First-principles data

DFT (r2SCAN) run on AlBiFe2O6 (R3) finished: magnetic moment = 0.00 μB/atom
DFT (PBEsol) run on CdZnSe2 (P3m1), +1.5% strain applied along the [0001] axis finished: lattice parameter a = 4.105 Å, c = 6.940 Å, ρ_calc = 5.504 g/cc, mean NN distance = 2.499 Å, d_min(Se–first shell) = 2.451 Å, longest Se bond length in the first coordination shell = 2.639 Å